Simulation summary

Crystal  Space group  Functional  Electronic permittivity  Lowest optical vibration [cm⁻¹]  Highest vibration at Γ, with the longitudinal shift [cm⁻¹]  Frequency of Na in step with its own copies [cm⁻¹]
anhydrous sodium sulfate (Na2SO4)  Cmcm  r2SCAN meta-GGA  2.22  28  1224  193